According to transition-state theory on r2SCAN+rVV10, the reaction [C5H4N]H* + Hf(NMe2)4 → [C5H4N]Hf(NMe2)3* + HNMe2 (Hf(NMe2)4 = tetrakis(dimethylamido)hafnium) at a full inhibitor layer of pyridine (bound by pyridine → C5H4N* + H*; 2.0 per nm²) on amorphous MoO3 with 4.1 OH/nm² (model of the native oxide on Mo) (1.46 nm² supercell, gas pressure 10 Pa) (remark: not checked against measurements; a structure isn't fully relaxed; from a constrained structure, not a true saddle; its electronic state is in doubt; one patch of a glass that a learned potential made; with estimated vibrations) has a log₁₀ of the net reaction rate per surface site (s⁻¹) at 250 °C, side reactions ignored of 3.8 and a log₁₀ of the net reaction rate per surface site (s⁻¹) at 350 °C, side reactions ignored of 2.9.
At the transition-state theory on optB88-vdW//r2SCAN+rVV10 level, HfCl4 adsorbed on a full inhibitor layer of (tert-butyl)(dimethylamino)dimethylsilane (bound by SiMe2(tBu)(NMe2) + H* → SiC6H15* + C2H7N; 2.1 per nm²) on a-SiO2 with a surface OH coverage of 4.1 per nm² (1.45 nm² supercell, gas pressure 10 Pa) (remark: not checked against measurements; one patch of a glass that a learned potential made; the slab has a lower form; with estimated vibrations) shows a log10 θ_eq of the intact molecule at 250 °C, neglecting reactions of -5.2.
According to rev-vdW-DF2//r2SCAN+rVV10, the reaction [C4H9S]* + Mo(MeCp)(CO)2(NO) → MeCp* + [C4H9S]Mo(CO)2(NO) (Mo(MeCp)(CO)2(NO) = dicarbonyl(methylcyclopentadienyl)(nitrosyl)molybdenum) at a full inhibitor layer of butanethiol (bound by BuSH → C4H9S* + ½ H2; 6.1 per nm²) on W(110) (clean surface) (lateral cell area: 1.48 nm²) (remark: not checked against measurements; a structure isn't fully relaxed; an inhibitor lifts off the surface, over an unknown barrier; includes a rearrangement of the surface; other bonds change too; the top may be a constrained point on the way into the layer) has an energy of the transition state with respect to the separated reactants of 4.75 eV.
According to ωB97M-V//r2SCAN+rVV10, the reaction [C7H7N]H* + Hf(NMe2)4 → [C7H7N]Hf(NMe2)3* + HNMe2 (Hf(NMe2)4 = tetrakis(dimethylamido)hafnium) at a full inhibitor layer of p-toluidine (bound by toluidine + OH* → C7H8N* + H2O; 4.2 per nm²), less one molecule per cell, on amorphous HfO2 with 6.7 OH per nm² (1.19 nm² cell) (remark: not checked against measurements; an unconfirmed saddle; one patch of a glass that a learned potential made; other bonds change too) has an energy of the transition state with respect to the separated reactants of 0.94 eV and an activation energy from the adsorbed state of 2.06 eV.
According to rev-vdW-DF2//r2SCAN+rVV10, the reaction Ru(dmpd)2 → Ru(dmpd)* + dmpd* (Ru(dmpd)2 = bis(2,4-dimethylpentadienyl)ruthenium) at a full inhibitor layer of aniline (bound by aniline → C6H6N* + ½ H2; 5.4 per nm²) on Cu(111) (clean surface) (lateral cell area: 1.48 nm²) (remark: not checked against measurements; a surface atom is drawn up, over an unknown barrier; from a constrained structure, not a true saddle) has an energy of the transition state with respect to the separated reactants of 2.92 eV, an activation energy from the adsorbed state of 3.38 eV and a change in transition-state energy on inhibition, inhibited minus uninhibited, most favourable site on each surface of 2.02 eV.
According to r2SCAN+rVV10, the reaction C6H18NSi2* → CH3* + C5H15NSi2* at a full inhibitor layer of hexamethyldisilazane (bound by SiMe3(NHSiMe3) → Si2C6H18N* + ½ H2; 1.7 per nm²) on clean (100) surface of TiN (lateral cell area: 1.78 nm²) (remark: this method missed its lab check on layers' densities and losses; the products may lie far above their lowest places) has a reaction energy to the adsorbed products of 0.81 eV.
According to optB88-vdW//r2SCAN+rVV10, the reaction Si-H* + HfCl4 → Si-HfCl3* + HCl on Si(110), with one H on each top Si atom (1.25 nm² cell) (remark: r2SCAN+rVV10 missed its lab check on barriers) has an activation energy from the adsorbed state of 2.13 eV and an energy of the transition state with respect to the separated reactants of 1.63 eV.
According to transition-state theory on rev-vdW-DF2//r2SCAN+rVV10, bis(acetylacetonato)dicarbonylruthenium adsorbed on bare Pt(111) (1.67 nm² cell) (remark: this method missed its lab check on desorption; its electronic state is in doubt; the adsorbed molecule has a nearly broken bond) has a k_B T² d ln k_des/dT for molecular desorption at 250 °C of 2.30 eV, a lg(k_des/s⁻¹), molecular desorption, T = 150 °C of -6.3, a lg(k_des/s⁻¹), molecular desorption, T = 250 °C of -1.0, a lg(k_des/s⁻¹), molecular desorption, T = 350 °C of 2.5 and a lg(k_des/s⁻¹), molecular desorption, T = 450 °C of 5.1.
At the transition-state theory on r2SCAN+rVV10 level, the reaction Ru(EtCp)2 → C14H17Ru* + H* (by C-H scission; Ru(EtCp)2 = bis(ethylcyclopentadienyl)ruthenium) on bare Ru(10-10) (0.92 nm² cell, gas at 10 Pa) (remark: this method missed its lab check on sticking probabilities; crowded by its periodic images; its electronic state is in doubt; r2SCAN+rVV10's magnetism here may be an artefact; the adsorbed molecule has a nearly broken bond) shows an Arrhenius activation energy of the surface reaction starting from the adsorbed state at 250 °C of 0.24 eV, a log10 of the forward prefactor in s⁻¹ at 250 °C, with the adsorbed state as the initial state of 13.2 and a log10 of the forward rate constant from the adsorbed state (s⁻¹) at 250 °C of 10.9.
At the rev-vdW-DF2//r2SCAN+rVV10 level, the reaction Al(iBu)3 → C12H26Al* + H* (by C-H scission; Al(iBu)3 = triisobutylaluminium) at a full inhibitor layer of aniline (bound by aniline → C6H6N* + ½ H2; 2.6 per nm²) on Mo(110) (clean surface) (lateral cell area: 1.54 nm²) (remark: not checked against measurements; from a constrained structure, not a true saddle) shows an energy of the transition state with respect to the separated reactants of 2.18 eV, an activation energy from the adsorbed state of 3.18 eV and a change in transition-state energy on inhibition, inhibited minus uninhibited, most favourable site on each surface of 4.31 eV.
According to transition-state theory on HSE06-D3(BJ)//r2SCAN+rVV10, the reaction O-H* + Ru(PhEt)(Et-chd) → O-Ru(Et-chd)(PhEt·H)* (Ru(PhEt)(Et-chd) = (1-ethyl-1,4-cyclohexadiene)(ethylbenzene)ruthenium) on 4H-SiC(0001) with 1 ML of OH (one atop each surface Si) (0.98 nm² supercell, gas pressure 10 Pa) (remark: r2SCAN+rVV10 missed its lab check on sticking probabilities; a lower path may exist; crowded by its periodic images; on the hexagonally stacked one of this polytype's two terraces; the product can fall back, so it assumes a further step that takes 1 s; with estimated vibrations) has a log₁₀ of the net reaction rate per surface site (s⁻¹) at 150 °C, side reactions ignored of -25.7, a log₁₀ of the net reaction rate per surface site (s⁻¹) at 250 °C, side reactions ignored of -23.7, a log₁₀ of the net reaction rate per surface site (s⁻¹) at 350 °C, side reactions ignored of -22.3 and a log₁₀ of the net reaction rate per surface site (s⁻¹) at 450 °C, side reactions ignored of -21.3.
According to rev-vdW-DF2//r2SCAN+rVV10, the reaction Mo(MeCp)(CO)2(NO) → Mo(MeCp)(CO)(NO)* + CO (Mo(MeCp)(CO)2(NO) = dicarbonyl(methylcyclopentadienyl)(nitrosyl)molybdenum) on amorphous WO3 with 4.1 OH per nm² (a model of tungsten's native oxide) (1.46 nm² cell) (remark: not checked against measurements; one patch of a glass that a learned potential made) has an adsorbed-product state energy with respect to the isolated reactants of 0.29 eV, a net reaction energy with reactants and products at infinite separation of 0.43 eV and an energy required to desorb the gaseous product of 0.15 eV.
According to r2SCAN+rVV10, the reaction C8H11O2Si* + H* → C6H6 + C2H6O2Si* at a full inhibitor layer of trimethoxy(phenyl)silane (bound by SiPh(OMe)3 + H* → SiC8H11O2* + CH4O; 1.8 per nm²) on a-Al2O3 with a surface OH coverage of 7.2 per nm² (lateral cell area: 1.11 nm²) (remark: this method missed its lab check on layers' densities and losses; one patch of a glass that a learned potential made; the slab has a lower form) has an activation barrier of 1.45 eV and a reaction energy to the separated products of 1.32 eV.
At the optB88-vdW//r2SCAN+rVV10 level, the reaction O-H* + Hf(NEtMe)4 → O-Hf(NEtMe)3* + HNEtMe (Hf(NEtMe)4 = tetrakis(ethylmethylamido)hafnium) on a-InGaZnO4 with a surface OH coverage of 6.9 per nm² (lateral cell area: 2.33 nm²) (remark: not checked against measurements; one patch of a glass that a learned potential made; other bonds change too; the slab has a lower form) shows an adsorbed-product state energy with respect to the isolated reactants of -3.40 eV, a net reaction energy with reactants and products at infinite separation of -2.27 eV and an energy required to desorb the gaseous product of 1.13 eV.
At the transition-state theory on r2SCAN+rVV10 level, the reaction Ru(tmm)(CO)3 → RuC7H6O3* (in which the surface's O-H bond parts; Ru(tmm)(CO)3 = tricarbonyl(trimethylenemethane)ruthenium) at a full inhibitor layer of (dimethylamino)trimethylsilane (bound by SiMe3(NMe2) + H* → SiC3H9* + C2H7N; 2.8 per nm²), less one molecule per cell, on hydroxylated wurtzite ZnO(0001), with 5.6 bridging OH per nm² (1.44 nm² cell, gas at 10 Pa) (remark: not checked against measurements; other bonds change too; the polar slab has an unscreened field; with estimated vibrations) shows a log10 of the reverse rate constant in s⁻¹ at 250 °C of 4.1.
According to rev-vdW-DF2//r2SCAN+rVV10, the reaction Ru(EtCp)2 → C14H17Ru* + H* (by C-H scission; Ru(EtCp)2 = bis(ethylcyclopentadienyl)ruthenium) at a full inhibitor layer of acetylacetone (enol) (bound by Hacac + OH* → C5H7O2* + H2O; 2.5 per nm²), less one molecule per cell, on disordered RuO2 layer on Ru(0001), with 3.8 OH per nm² (a model of ruthenium's native oxide) (1.57 nm² cell) (remark: not checked against measurements; its electronic state is in doubt; one patch of a glass that a learned potential made) has an energy of the transition state with respect to the separated reactants of 1.10 eV, an activation energy from the adsorbed state of 2.21 eV, a change in transition-state energy on inhibition, inhibited minus uninhibited, most favourable site on each surface of 1.29 eV and an adsorbed-product state energy with respect to the isolated reactants of -0.13 eV.